the CH3OH* → CH2OH* + H* step on rhodium(111) carrying 2.5 preadsorbed N,N'-dimethylacetamidinate (Me-amd) ligands per nm² (1.57 nm² cell, Me-amd: N,N'-dimethylacetamidinate) was studied in optB88-vdW//rev-vdW-DF2 (remark: the same calculation in rev-vdW-DF2 missed its lab check on clean surfaces' barriers), where its activation barrier from the adsorbed reactant equals 0.93 eV and its reverse activation barrier from the separately adsorbed products equals 0.84 eV.
Within optB88-vdW//rev-vdW-DF2, the reaction AlH2I* → AlHI* + H* on Al-terminated NiAl(100) (remark: the same calculation in rev-vdW-DF2 missed its lab check) is found to have an activation barrier from the adsorbed reactant of 0.35 eV and an energy of the transition state relative to the gas-phase reactant of -2.46 eV.
Within rev-vdW-DF2, scission of surface-bound Ir(CH2CHCH2)(CO)3 into surface-bound Ir(CO)3 and CH2CHCH2 on Ir(111) predosed with O to 7.4 atoms/nm² (slab area 1.61 × 10⁻¹⁴ cm² per cell) (remark: this method missed its lab check on clean surfaces' barriers; a ligand is bound by another atom than usual; an adsorbed state may be short-lived; the barrier may be far too high, as the path may not begin at the reactant's lowest pose; a lower path, on which other bonds change too, may exist) is found to have an activation barrier from the adsorbed reactant of 1.61 eV.
Ru(acac)3(ads) → Ru(CH3C(O)CHC(CH2)O)(acac)2(ads) + H(ads) on CO-precovered Ru(0001) (5.7 CO/nm²) (1.59 nm² cell, acac: acetylacetonate) was studied in r2SCAN+rVV10//rev-vdW-DF2 (remark: the same calculation in rev-vdW-DF2 missed its lab check on clean surfaces' barriers), where its activation barrier from the adsorbed reactant equals 0.29 eV and its energy of the transition state less that on the clean surface, both relative to the gas equals 0.37 eV.
Within RPBE//rev-vdW-DF2, Si3H8(ads) → SiH3SiH2SiH2(ads) + H(ads) on Mo3Si(110) (Si termination, Si precoverage 8.9 nm⁻²) (slab area 1.35 × 10⁻¹⁴ cm² per cell) (remark: the reactant is unbound in this method, so this means little) is found to have an activation barrier from the adsorbed reactant of 0.80 eV.
Within r2SCAN+rVV10//rev-vdW-DF2, the dissociation of adsorbed SiH3OCH(CH3)2 into adsorbed SiH2OCH(CH3)2 and H on Si/Ti-terminated C54 TiSi2(131) (a < b < c setting) (remark: the same calculation in rev-vdW-DF2 missed its lab check) is found to have an activation barrier from the adsorbed reactant of 0.01 eV and an energy of the transition state relative to the gas-phase reactant of -2.01 eV.
Within optB88-vdW//rev-vdW-DF2, the reaction HCl* → Cl* + H* on Al/Cu-terminated θ-CuAl2(101) (remark: the same calculation in rev-vdW-DF2 missed its lab check) is found to have an activation barrier from the adsorbed reactant of 0.10 eV and an energy of the transition state relative to the gas-phase reactant of -0.18 eV.
the loss of one H atom from adsorbed CCHCC to the Al/Ru-terminated RuAl(110) surface, leaving CCCC* and H* was studied in r2SCAN+rVV10//rev-vdW-DF2 (remark: the same calculation in rev-vdW-DF2 missed its lab check; the slab's lower magnetic state isn't used), where its activation barrier from the adsorbed reactant equals 1.08 eV.
Within RPBE//rev-vdW-DF2, the reaction Hf(CH3O)(MeCp)2* → Hf(MeCp)2* + CH3O* on Hf/N-terminated HfN(100) is found to have an activation barrier from the adsorbed reactant of 0.80 eV.
Within rev-vdW-DF2, acac ligand detachment from Mo(acac)3* to give Mo(acac)2* + acac* on Mo(110) with H preadsorbed at 9.1 × 10¹⁴ atoms/cm² (1.75 nm² cell, acac: acetylacetonate) (remark: this method missed its lab check on clean surfaces' barriers) is found to have an activation barrier from the adsorbed reactant of 0.45 eV and an energy of the transition state relative to the gas-phase reactant of -5.03 eV.
dissociation of adsorbed Al(C2H5)Cl into Al(C2H5)* and Cl* on Al-terminated Ni2Al3(10-11) was studied in RPBE//rev-vdW-DF2, where its activation barrier from the adsorbed reactant equals 0.00 eV.
Within r2SCAN+rVV10//rev-vdW-DF2, the surface reaction Co(PF3)3_ads → Co(PF3)2_ads + PF3_ads at the Co/Si-terminated (110) surface of CoSi2 (remark: the same calculation in rev-vdW-DF2 missed its lab check) is found to have an activation barrier from the adsorbed reactant of 1.01 eV.